Simulation summary

| Formula | Space group | Case | Functional | Remark | Result |
|---|---|---|---|---|---|
| intermetallic Ba4SrZn5(110) surface | P4/mmm | slab thickness = 11.2 Å | r2SCAN | - | work function 2.53 eV |
| cadmium tin sulfide (Cd2SnS4) | I-42m | - | r2SCAN | - | volume 26.8 Å³/atom |
| MoRh2 | Pnma | (001) surface, 8.2 Å film | HISS | doubtful: it includes the strain energy of another functional's geometry | surface energy 3.07 J/m2 |
| intermetallic La2Y3PdPt | P-1 | - | PET-OMat-S (machine-learned potential) | - | transverse speed of sound in a polycrystal 1.770 km/s; elastic Debye temperature 192.4 K |